Computed values

crystal & space group & system & functional & remark & site spin magnetisation (Voronoi-cell integration) [electrons] \\
\hline
4H-SiC & P63mc & P on C's site next to interstitial O, 4H polytype, charge 0, spin 1/2, on the quasi-cubic site of C, about C1 symmetry, nucleus: Si with 4 C at 1.91 to 1.93 Å, 3.18 Å from the atom with the most spin & r2SCAN on HSE06 geometries & this charge is never the stable one; probably depends on the cell's size; sensitive to the k-mesh & 0.011 \\